## H interstitial near the amorphous Al2O3/amorphous Si3N4 interface, distance to interface 1 = 4.6 Å, in a-Al2O3, CN(O) = 1 at q = +1, CN(Al) = 1 at q = -1
r²SCAN results
remark: one site in one model; one charge is only metastable; the H stays a proton, with its electrons on the stack's own atoms; the same calculation in HSE06 missed its lab check
thermodynamic charge-state transition energy (0/-1) measured from the valence band top of amorphous Si3N4: -0.91 eV

## an N vacancy near the interface of SiO2 on Si3N4 (model 2), 6.3 Å into the amorphous Si3N4 from interface 2, at a site bonded to 3 Si
r²SCAN results
remark: one site in one model; the glass itself may hold the carrier; the same calculation in HSE06 missed its lab check
thermodynamic charge-state transition energy (+2/+1) measured from the valence band top of amorphous Si3N4: 0.83 eV
thermodynamic charge-state transition energy (+1/0) measured from the valence band top of amorphous Si3N4: 0.74 eV

## V_N near the Si3N4/Al0.25Ga0.75N interface on the polar faces of Al0.25Ga0.75N, interface 1 (Si3N4 against metal-polar (0001) Al0.25Ga0.75N), 3.9 Å into Al0.25Ga0.75N, bonded to 4 Ga
HSE results
remark: one site in one model; this method missed its lab check
thermodynamic charge-state transition energy (+1/0) measured from the valence band top of amorphous Si3N4: 2.22 eV
CTL (+1/0) depth below the a-Si3N4 CBM: 2.22 eV
E(0/-1) − E_V, with E_V of Al0.25Ga0.75N: 3.28 eV
depth of the (0/-1) level below the Al0.25Ga0.75N conduction band minimum: 0.44 eV
thermodynamic charge-state transition energy (0/-1) measured from the valence band top of amorphous Si3N4: 2.49 eV
CTL (0/-1) depth below the a-Si3N4 CBM: 1.96 eV